Simulation summary

Nb3Fe3Ni3In2Ga (space group Imm2) by PBEsol+DMFT => largest lasting moment of a d shell in the paramagnet 1.282 μB, largest instantaneous moment of a d shell 2.027 μB, mass enhancement of the quasiparticles 2.745
BaZn2AgGe (space group I4mm) by BEEF-vdW => density of states within about 0.2 eV of the Fermi level 0.404 states/eV per atom
Zn3SeTe2 (space group Pmm2) by Stillinger-Weber (force field) => volume 26.5 Å³ per atom
Be4Zn4S5Se3 (space group R3m) by DFT-PBEsol => hole mass (harmonic mean over directions) 0.478 m_e, shear modulus (Hill average) 41.75 GPa, Young's modulus (Hill average) 106.7 GPa, elastic constant C11 135.2 GPa, elastic constant C12 53.90 GPa
K2NaAuO (space group P4/mmm) by DFT-PBEsol => volume 24.8 Å³ per atom
Ta3NbW2Mo2 (space group Pmm2) by PET-OMat-S (machine-learned potential) (remark: without LO-TO splitting) => highest zone-center phonon frequency 240 cm⁻¹
In4Al2AsSb5 (space group P3m1) by PET-OMat-S (machine-learned potential) => lowest optical phonon at the zone centre (negative if imaginary) 23.58 cm⁻¹
GeGaSbSe (space group P3m1) by rev-vdW-DF2 => volume 27.2 Å³ per atom
LaZn2GaGe (space group Imm2) by DFT-PBEsol => resistivity at 300 K 32.9 μΩ cm
cubic Cu3N, +1.6% biaxial strain in the (110) plane by DFT-r2SCAN => lowest optical phonon at the zone centre (negative if imaginary) 88.41 cm⁻¹
SrMgGaGe2 (space group I-4m2) by DFT-HSE06 (remark: without LO-TO splitting) => highest zone-center phonon frequency 260 cm⁻¹
hexagonal ZnS, +2% biaxial strain in the (10-10) plane by PET-OMAD-S (machine-learned potential) => energy relative to the unstrained cell 6.482 meV/atom, mean in-plane stress, positive in tension 2.655 GPa
MgIr2Ga (space group P4/mmm), +1.5% biaxial strain in the (100) plane by DFT-r2SCAN => volume 14.3 Å³ per atom
Mg2Y3In (space group P-3m1) by DFT (LDA) => formation energy -0.30 eV per atom
Sr2Cu3AgTe4 (space group C222) by DFT-PBEsol (remark: doubtful) => mean electronic relative permittivity 13.13, long-wavelength refractive index (mean over directions) 3.624
SnGe2Si2C (space group P1) by DFT-r2SCAN => mean distance from Sn to its 2 nearest neighbours 2.450 Å